CdSnGe2O7 in No. 5, uniaxial strain ∥ [100]: +2% by HSE06@PBE → calculated min. direct gap 3.814 eV
LiBSe2 in No. 156 by revPBE+D3(BJ) (remark: doubtful: the gap is so narrow that the bands may be crossed or inverted) → calculated min. direct gap 0.022 eV
BaZrO2 in R3m, -1% uniaxial strain along [0001] by LAK → calculated min. direct gap 0.436 eV
ordered GeZr0.5Ti0.5O4 in No. 111 by HSEsol → calculated min. direct gap 2.957 eV
AlBN2 in No. 8, uniaxial strain ∥ [010]: +1.5% by DFT-PBEsol → calculated min. direct gap 2.905 eV
Cd5ZnTe6 in No. 156 by DFT-PBEsol → calculated min. direct gap 0.693 eV
InB2N3 in No. 38 by rev-vdW-DF2 → calculated min. direct gap 0.218 eV
B2NP in No. 160, (0001)-plane biaxial strain: +1% by DFT (LDA) → calculated min. direct gap 1.511 eV